{"compound": "Br6 Fr1 Pa1", "space_group": "R-3m", "method": "r²SCAN+rVV10", "energy separation between the two highest valence bands [eV]": 0.00}
{"compound": "Cd1 F9 Mg2 Tl3", "space_group": "P-3m1", "method": "r2SCAN meta-GGA", "energy separation between the two highest valence bands [eV]": 0.17}
{"compound": "O7 Pd2 Y2", "space_group": "Fd-3m", "method": "r2SCAN meta-GGA", "energy separation between the two highest valence bands [eV]": 0.00}
{"compound": "C18H8F2S2", "space_group": "P2_1/c", "method": "r²SCAN+rVV10", "energy separation between the two highest valence bands [eV]": 0.00}
{"compound": "Na3 O1 P1 S3", "space_group": "Cmc2_1", "method": "r2SCAN meta-GGA", "energy separation between the two highest valence bands [eV]": 0.00}
{"compound": "spinel Tm2MgSe4", "method": "r²SCAN+rVV10", "energy separation between the two highest valence bands [eV]": 0.00}
{"compound": "Ag4ZnF6", "space_group": "P4/mnc", "method": "r2SCAN meta-GGA", "energy separation between the two highest valence bands [eV]": 0.00}
{"compound": "Bi1 Br2 I4 Tl3", "space_group": "C2", "method": "r²SCAN+rVV10", "energy separation between the two highest valence bands [eV]": 0.48}